According to HSE06 hybrid DFT, ScGaAl2N4 (Pmm2, No. 25) (+3% equibiaxial strain in (001)) has a calculated minimum vertical band gap of 3.926 eV. According to DD-r2SCANH, HZO (HfZrO4) (P2/c, No. 13) has a calculated minimum vertical band gap of 7.000 eV.